Computed values

According to PET-OMat-S (machine-learned potential), CuPt-type In$_{0.5}$Ga$_{0.5}$As has a G$_{H}$ of 28.21 GPa, a Young's modulus E in the Hill approximation of 71.54 GPa, an energy relative to the P3m1 phase of -3.52 meV/atom, a Poisson's ratio from the Hill-averaged bulk and shear moduli of 0.268, an empirical-model Hv of 4.260 GPa and a longitudinal sound velocity v$_{l}$ (polycrystalline) of 4.143 km/s. At the PBEsol level, monoclinic ThZr$_{2}$O$_{6}$ (#12) shows a G$_{H}$ of 56.34 GPa, a Young's modulus E in the Hill approximation of 149.1 GPa, a Poisson's ratio from the Hill-averaged bulk and shear moduli of 0.323, a longitudinal sound velocity v$_{l}$ (polycrystalline) of 5.754 km/s and a v$_{t}$ (polycrystal) of 2.939 km/s.